Computed values

With DFT-PBE, we obtain for PtMn2 (space group Immm) (remark: not the ground state; doubtful) an electronic density of states near the Fermi level (within about 0.2 eV) of 0.922 states/eV per atom and a spin polarization near the Fermi level of -45.43 %.

With DFT-r2SCAN, we obtain for Zr2Ti3N5 (space group C2/m) (at p = 4.5 GPa) a computed energy gap of 0.00 eV.